Computed values

## rubidium hexafluoronickelate(IV) (Rb₂NiF₆) (Fm3̄m, No. 225), oxygen substituting for fluorine (O_F), 16.7% O
DFT-PBEsol results
net spin moment of the cell: 1 μB
largest spin moment on one atom: 0.642 μB

## AlN (F-43m), neutral N vacancy, 32-atom cell
hybrid DFT (HSE06) results
remark: doubtful
net spin moment of the cell: 0.250 μB
largest spin moment on one atom: 0.009 μB

## GaAlN₂ (P3m1, No. 156), carbon substituting for nitrogen (C_N) (next to 3 Al and 1 Ga), 1 in 18
DFT-PBEsol results
net spin moment of the cell: 0.999 μB
largest spin moment on one atom: 0.228 μB

## β-gallium selenide (P6₃/mmc, No. 194), antimony substituting for selenium (Sb_Se), 1 in 16
PBE+D3(BJ) results
remark: doubtful
net spin moment of the cell: 0.130 μB
largest spin moment on one atom: 0.020 μB

## W₂Se₃Te (P3m1, No. 156), phosphorus substituting for tellurium (P_Te), 1 in 4
PBE+D3(BJ) results
remark: doubtful: the moment doesn't fit the electron count, so bands are partly filled on this k-mesh
net spin moment of the cell: 0.685 μB
largest spin moment on one atom: 0.101 μB

## AuMnSn (F4̄3m, No. 216), neutral gold vacancy (V_Au), 24-atom cell
DFT-PBEsol results
remark: doubtful
net spin moment of the cell: 31.74 μB

## alpha-germanium nitride, neutral nitrogen interstitial (Nᵢ), 28-atom cell
PBE+D3(BJ) results
net spin moment of the cell: 1 μB
largest spin moment on one atom: 0.320 μB

## manganese sulfide (MnS) (R3̄m, No. 166), neutral sulfur vacancy (V_S), 28-atom cell
DFT-PBEsol results
net spin moment of the cell: 0.001 μB
largest spin moment on one atom: 4.052 μB

## sinoite (disilicon dinitride oxide), neutral silicon vacancy (V_Si), 30-atom cell
DFT-PBE results
net spin moment of the cell: 4 μB

## K₂TaSbO₆ (P4/mmm, No. 123), nitrogen substituting for oxygen (N_O) (next to 2 Ta), 3.33% N
DFT-PBEsol results
net spin moment of the cell: 1 μB
largest spin moment on one atom: 0.512 μB

## GeSi₂O₆ (C2, No. 5), gallium substituting for silicon (Ga_Si), 1 in 8
DFT-PBEsol results
net spin moment of the cell: 1 μB
largest spin moment on one atom: 0.144 μB

## fergusonite yttrium niobate, nitrogen substituting for oxygen (N_O) (4-fold site), 12.5% N
revTPSS results
net spin moment of the cell: 1 μB
largest spin moment on one atom: 0.490 μB

## GaAl₂As₃ (P3m1, No. 156), magnesium substituting for gallium (Mg_Ga), 1 in 4
PBEsol+D3(BJ) results
remark: doubtful
net spin moment of the cell: 0.000 μB
largest spin moment on one atom: 0.000 μB

## TiNbCN (P6̄m2, No. 187), manganese substituting for titanium (Mn_Ti) (next to 5 N), 16.7% Mn
DFT (LDA) results
remark: doubtful
net spin moment of the cell: 2.928 μB

## ScAlO3 (R-3), neutral Al vacancy, 40-atom cell
DFT-PBEsol results
net spin moment of the cell: 3 μB
largest spin moment on one atom: 0.430 μB

## MgCd₂SeTe₂ (P3m1, No. 156), bismuth substituting for tellurium (Bi_Te) (next to 4 Cd), 1 in 8
DFT (LDA) results
remark: doubtful: the moment doesn't fit the electron count, so bands are partly filled on this k-mesh
net spin moment of the cell: 0.556 μB
largest spin moment on one atom: 0.100 μB

## Sc₂InGaO₆ (R3, No. 146), cadmium substituting for gallium (Cd_Ga), 1 in 4
DFT (LDA) results
net spin moment of the cell: 1 μB
largest spin moment on one atom: 0.123 μB

## BaAgBi (P63/mmc), neutral H interstitial, 24-atom cell
WC results
remark: doubtful
net spin moment of the cell: 0.000 μB
largest spin moment on one atom: 0.000 μB

## MnIrB₂P₂ (P1, No. 1), sulfur substituting for boron (S_B) (6-fold site), 1 in 12
hybrid DFT (HSE06) results
net spin moment of the cell: 10.99 μB
largest spin moment on one atom: 3.238 μB

## Sc₂In₃AlN₆ (Pm, No. 6), lead substituting for indium (Pb_In) (site 2 of 3), 1 in 6
DFT (r2SCAN) results
remark: doubtful: the moment doesn't fit the electron count, so bands are partly filled on this k-mesh
net spin moment of the cell: 0.816 μB
largest spin moment on one atom: 0.167 μB

## ZrTi3O8 (Pm), neutral Ti interstitial, 24-atom cell
DFT (r2SCAN) results
net spin moment of the cell: 2 μB

## HfSnSi₂O₈ (I4̄m2, No. 119), indium substituting for silicon (In_Si) (site 1 of 2), 25% In
DFT-PBE results
net spin moment of the cell: 0.999 μB
largest spin moment on one atom: 0.092 μB

## PAsO₄ (Pnma, No. 62), germanium substituting for phosphorus (Ge_P), 1 in 8
PBE+D3(BJ) results
net spin moment of the cell: 1 μB
largest spin moment on one atom: 0.530 μB

## InGaAlP3 (P3m1), neutral P vacancy (next to 1 Al and 3 Ga), 24-atom cell
HSEsol results
remark: doubtful
net spin moment of the cell: 0.500 μB
largest spin moment on one atom: 0.054 μB